DFT results

Formula & Symmetry & System & Theory & Computed lowest direct band-gap energy E$_{dir}$ [eV] \\
\hline
orthorhombic SiGe & Imm2, orthorhombic & - & GFN1-xTB (tight binding) & 0.265 \\
rhombohedral LiNaClBr & R3m, rhombohedral & [0001] axis strained uniaxially by -1.5% & HSE06@PBE & 5.670 \\
orthorhombic KGe$_{3}$P$_{3}$ & Pmc2$_{1}$, orthorhombic & - & PBE & 1.564 \\
Cd3ZnS4 & P-43m & at 6 GPa & PBEsol & 1.415 \\